Calculated properties

| Compound | Symmetry | Case | Theory | Remark | Mean distance from the In site to its 3 nearest neighbours [Å] |
|---|---|---|---|---|---|
| KInSi | P-6m2 | on the lattice of KGaSi | r²SCAN | doubtful: two programs disagree under PBEsol | 2.394 |